DFT results

Formula, Space group, System, Method, Remark, "Change in relaxed cleavage energy per beryllium atom (energy of segregation from the crystal to the cleaved surface, negative means embrittlement) [eV]", Relative change in relaxed W_sep vs. the pure crystal [%]
Ir, No. 225, "(111) cleavage through a layer of substitutional Be on Ir sites, 3.91 Be per nm² or 1 per 4 primitive cells of the plane, neutral cell, cut between atomic planes 2.22 Å apart", PBEsol on rescaled r²SCAN geometries, the same calculation in r2SCAN missed its lab check, 0.15, 1.8